Computed values

SevenNet-0 (machine-learned potential) predicts that trigonal Ba2Pt4InSn (P-3m1) has an elastic constant C44 of 13.38 GPa, a Poisson's ratio (Hill average) of 0.347, a longitudinal speed of sound in a polycrystal of 3.152 km/s, a transverse speed of sound in a polycrystal of 1.524 km/s and an elastic Debye temperature of 172.1 K.

GGA-PBEsol gives tetragonal Cd2SPo (I-42d) an elastic constant C44 of 20.29 GPa, a Poisson's ratio (Hill average) of 0.367, a longitudinal speed of sound in a polycrystal of 3.190 km/s, a transverse speed of sound in a polycrystal of 1.462 km/s and an elastic Debye temperature of 157.3 K.

PET-OMat-S (machine-learned potential) predicts that trigonal SrFeO6I (P312) (remark: not the ground state) has an elastic constant C44 of 37.79 GPa, a Poisson's ratio (Hill average) of 0.292, a longitudinal speed of sound in a polycrystal of 5.538 km/s, a transverse speed of sound in a polycrystal of 3.003 km/s and an elastic Debye temperature of 410.4 K.

GGA-PBEsol predicts that tetragonal ordered Cs0.5Rb0.5CaBi (P4mm) has an elastic constant C44 of 5.49 GPa, a Poisson's ratio (Hill average) of 0.283, a longitudinal speed of sound in a polycrystal of 2.486 km/s, a transverse speed of sound in a polycrystal of 1.367 km/s and an elastic Debye temperature of 129.7 K.

SevenNet-l3i5 (machine-learned potential) gives trigonal Sr2Zn6In (P-3m1) an elastic constant C44 of 17.12 GPa, a Poisson's ratio (Hill average) of 0.382, a longitudinal speed of sound in a polycrystal of 3.063 km/s, a transverse speed of sound in a polycrystal of 1.338 km/s and an elastic Debye temperature of 160.5 K.

PET-OMat-S (machine-learned potential) predicts that tetragonal FeCoZn (I4mm) has an elastic constant C44 of 105.7 GPa and a Poisson's ratio (Hill average) of 0.335.

MACE-MPA-0 (machine-learned potential) predicts that hexagonal V3WB8 (P6/mmm) has an elastic constant C44 of 237.8 GPa, a highest zone-centre vibration of the computed cell of 928.0 cm⁻¹, an energy of mixing from VB2 and WB2 in the P6/mmm structure of -20.23 meV/atom, a Poisson's ratio (Hill average) of 0.207, a longitudinal speed of sound in a polycrystal of 9.366 km/s and a transverse speed of sound in a polycrystal of 5.692 km/s.

MACE-MPA-0 (machine-learned potential) predicts that LaPd7As2 (I4/mmm) has an elastic constant C44 of 29.16 GPa, a Poisson's ratio (Hill average) of 0.376, a longitudinal speed of sound in a polycrystal of 3.999 km/s, a transverse speed of sound in a polycrystal of 1.784 km/s and an elastic Debye temperature of 228.7 K.

GGA-PBEsol predicts that tetragonal RbNa2ReO4 (I-4) has an elastic constant C44 of 20.93 GPa, a highest zone-centre vibration of the computed cell of 840.1 cm⁻¹, a Poisson's ratio (Hill average) of 0.304, a longitudinal speed of sound in a polycrystal of 3.678 km/s, a transverse speed of sound in a polycrystal of 1.952 km/s and an elastic Debye temperature of 254.4 K.

MACE-MPA-0+D3(BJ) (machine-learned potential) gives ZrPbO4 (I41md) an elastic constant C44 of 60.89 GPa, a Poisson's ratio (Hill average) of 0.327, a longitudinal speed of sound in a polycrystal of 5.719 km/s, a transverse speed of sound in a polycrystal of 2.902 km/s and an elastic Debye temperature of 403.2 K.

MACE-MPA-0 (machine-learned potential) predicts that trigonal Hf3W3C4Si2 (P3m1) has an elastic constant C44 of 142.6 GPa and a Poisson's ratio (Hill average) of 0.280.

SevenNet-l3i5 (machine-learned potential) gives YPt2GaGe (P4/nmm) (remark: doubtful: it relaxed to a cell whose proportions differ from the given one's by over 8%) an elastic constant C44 of 26.88 GPa, a Poisson's ratio (Hill average) of 0.417, a longitudinal speed of sound in a polycrystal of 3.707 km/s, a transverse speed of sound in a polycrystal of 1.396 km/s and an elastic Debye temperature of 177.9 K.

PET-OMat-S (machine-learned potential) gives Ti5S4 (I4/m) an elastic constant C44 of 60.84 GPa, a Poisson's ratio (Hill average) of 0.269, a longitudinal speed of sound in a polycrystal of 6.436 km/s, a transverse speed of sound in a polycrystal of 3.620 km/s and an elastic Debye temperature of 470.3 K.

PET-OMAD-S (machine-learned potential) gives tetragonal SrMgZnGa2 (I-4m2) an elastic constant C44 of 37.27 GPa and a Poisson's ratio (Hill average) of 0.248.

PET-OMat-S (machine-learned potential) predicts that hexagonal Ba2SrAg6 (P6/mmm) has an elastic constant C44 of 16.37 GPa and a Poisson's ratio (Hill average) of 0.317.

PET-OMat-S (machine-learned potential) predicts that RuNi2Cu (R3m) has an elastic constant C44 of 78.32 GPa, a Poisson's ratio (Hill average) of 0.306, a longitudinal speed of sound in a polycrystal of 5.733 km/s, a transverse speed of sound in a polycrystal of 3.028 km/s and an elastic Debye temperature of 440.5 K.